Formula  Symmetry  Case  Theory  Remark  Result
monoclinic hafnium oxide  -  In_Hf–Zr_Hf complex, charge 0, spin 1/2, about C1 symmetry, nucleus: O with 3 Hf at 2.09 to 2.15 Å and 1 O at 2.33 Å, 2.33 Å from the atom with the most spin  DFT-HSE06  -  net p-electron spin within the atom's projector augmented-wave sphere 0.256 electrons
Ti(CH3CH(CH3)O)4 adsorbed on Si-terminated C54-TiSi2(111) precovered with 7.7 Cl per nm²  -  surface cell area 1.82 nm²  rev-vdW-DF2  this method missed its lab check on clean surfaces; the surface itself rearranges; an adsorbed state may be short-lived; may include a further rebuilding of the surface; the clean surface was searched harder than the layer; it binds differently on the clean surface  change in adsorbate binding energy from the clean surface (positive = weakened, negative = strengthened) 1.14 eV
CH2CH2I(ad) on an Ir(111) slab preloaded with 1.9 C5H4Et groups per nm²  -  surface cell area 1.61 nm²  rev-vdW-DF2  this method missed its lab check on clean surfaces; the clean surface's cell may differ in width  change in adsorbate binding energy from the clean surface (positive = weakened, negative = strengthened) 0.28 eV
bare AlN(10-10)  -  ordered monolayer of the phosphonic acid C2H7O3P (R-PO(OH)2 → RPO3H* + H*, R = ethyl, H* on a surface anion)  r²SCAN+rVV10 on rev-vdW-DF2 geometries  this kind of calculation missed its lab check; at one density or more, protons moved, so the layer isn't quite the equation's product; at one density or more, the molecules pull a cation off the surface, and may etch it  surface coverage that minimizes the energy per molecule (out of 2.59, 3.24 and 4.32) 3.24 molecules/nm²
gaseous ZnMe(CH2tBu)  -  name: methyl(neopentyl)zinc  binary-encounter-Bethe (BEB) theory on G0W0 levels//ωB97X-D3(BJ)  not checked against measurements  σ_ion (total, electron impact, 70 eV) 21.0 Å²; σ_ion (total, electron impact, 100 eV) 20.6 Å²; σ_ion (total, electron impact, 200 eV) 16.7 Å²; σ_ion (total, electron impact, 500 eV) 10.1 Å²; σ_ion (total, electron impact, 1000 eV) 6.28 Å²
Mo segregated at the Σ5 (310)[001] symmetric tilt grain boundary in bcc W  -  areal solute density 1/0.79 nm⁻²  RPBE  only its sign in r2SCAN was checked against measurements  Rice-Wang strengthening energy per solute atom (positive = strengthening, negative = embrittling), solute in its most stable site on either fracture surface -0.31 eV
monoclinic gallium oxide  -  point defect Ca_Ga, 6-fold O-coordinated Ga site, mean distance 2.00 Å, total magnetic moment 1 μB for q = 0 and 0 μB for q = -1  DFT-r2SCAN  -  configuration coordinate displacement ΔQ for the 0/-1 transition 0.75 amu^½ Å; largest shift in atomic position between the relaxed 0 and -1 charge states 0.03 Å
Pca2₁ Hf0.5Zr0.5O2 with La on 6.25% and Ta on 6.25% of the cation sites  -  (001) film, -2% biaxial strain, one Hf14Zr14La2Ta2O64 SQS, lowest-barrier unconstrained switching path found, 32 f.u.  r²SCAN+rVV10  not checked against measurements  energy barrier for polarization reversal 29.5 meV per formula unit
α-cristobalite SiO2(101) with 4.9 NH2 per nm²  -  band of the Si-N stretch of NH2 bonded to Hf and Si (2 modes per cell) at the reacting site after the step N-H* + HfCl4 → N-HfCl3* + HCl, 1.6 nm² cell  DFT-PBEsol  not checked against measurements; one of several forms of this termination; the product may have lower forms; rough, from few k-points  IR intensity per cell summed over both in-plane directions 230 km/mol
F⁻-induced cleavage of the Si-C bond of SiF3-CH2F in water (cluster model of an as-deposited or plasma-treated low-k film)  -  with 3 extra explicit water molecules and 1 M etchant, via an associative route  ωB97M-V/SMD//B3LYP-D4  this method missed its lab check  electronic energy of formation of the first intermediate (adduct) from the isolated reactants -108.1 kJ mol⁻¹; electronic energy of TS2 (Si–O bond formation) relative to separated reactants -90.5 kJ mol⁻¹; E_el(INT2, adduct) − E_el(separated reactants) -106.0 kJ mol⁻¹; third-transition-state electronic energy ΔE measured from the isolated reactants (Si–C bond scission accompanied by H transfer) 16.0 kJ mol⁻¹; electronic energy of the post-reaction complex with respect to the separated reactants -212.0 kJ mol⁻¹
InGaZnO4 (IGZO)  P2/m  Si_Ga–Zn_Ga complex, no cation disorder, net spin moment per supercell 1 μB in charge state +1 and 0 μB in charge state 0  HISS  such values missed their lab check  E_em^vert (e⁻ capture, initial q = +1) 1.82 eV; vertical photoionisation energy for hole release from charge state +1 2.22 eV
zinc-blende ZnTe  -  Al_Zn–P_Te complex, charge 0, C3v symmetry, local vibrational mode: the highest of 6 found about its light atoms, shared by the defect's Al and P  RPBE at r²SCAN's lattice  the defect has a further local mode, which wasn't calculated; further local modes may be missing  harmonic vibrational frequency (64-site supercell, single k-point) 420 cm⁻¹
the product complex of the gas-phase ligand exchange WH3Br2 + SiH4 → WH4Br + SiH3Br  -  doublet  ωB97X-D3(BJ)  -  integrated spin density on the atoms of reactant 1 0.89
rutile germanium dioxide  -  point defect Os_Ge, μ_tot(q = +2) = 0 μB, μ_tot(q = +1) = 1 μB  HISS  a lower electronic state was found; this method missed its lab check  (2+/+) level relative to the valence band maximum 1.10 eV; (2+/+) level's depth below the conduction band minimum 3.94 eV
perovskite (SrTiO3)_8 containing 4 substitutional Ba at Sr positions  -  one quasi-random cell, (110) film at -2% biaxial strain, space group Ama2, pseudocubic axes a ≤ b  r²SCAN+rVV10  this method missed its lab check; for one orientation of the dopants; the cell is polar, so this may be a frozen ferroelectric's response; r2SCAN+rVV10 missed a lab check of how strain shifts anatase's soft mode; omits the quantum motion that keeps real SrTiO3 non-polar  soft phonon frequency for polarization along a 167 cm⁻¹; soft-mode frequency (E ∥ b) 167 cm⁻¹; frequency of the c-polarised soft phonon 113 cm⁻¹; relative weight of the soft mode in the phonon part of the permittivity (E ∥ a) 0.27; fractional soft-mode contribution to ε_ion along b 0.27; Δε_soft/ε_ion along c 0.17
amorphous-phase GeSe  -  reaction Ge-Se + H2 → Ge-H + H-Se of one molecule with one Ge-Se bond, one bond selected for low E_product, r = 2.4 Å, θ(Ge–Se–Ge) = 94°, nearest neighbors of attacked Ge: 4 Se, of leaving Se: 2 Ge  r²SCAN on r²SCAN+rVV10 geometries  the same calculation in r2SCAN+rVV10 missed its lab check on reaction energies; a learned potential made the glass  reaction energy ΔE referenced to the isolated molecule and the bare glass, negative if favorable 0.18 eV